Task: estimate the r²SCAN+rVV10 result for a surface O atom (bonded to 4 Zn; 1.7 Å below the surface's top heavy atom; one of 6 alike) of hydroxylated (0001) surface of wurtzite ZnO with 5.6 bridging OH groups per nm² (remark: the slab has an unscreened polarization field).
Answer: length of the shortest oxygen–zinc bond 1.95 Å and distance from O to its farthest bonded Zn neighbor 2.05 Å